Simulation summary

Task: estimate the r2SCAN+rVV10 result for SrAg5Te4 (Immm).
Answer: plasma frequency 2.25 eV, v_F,rms 3.39 ×10⁵ m/s, resistivity–mean free path product (ρλ) 36.9 ×10⁻¹⁶ Ω m², ω_p,min 1.62 eV, highest plasma frequency ω_p in any direction 2.78 eV and ρ × λ (best axis) 28.2 ×10⁻¹⁶ Ω m²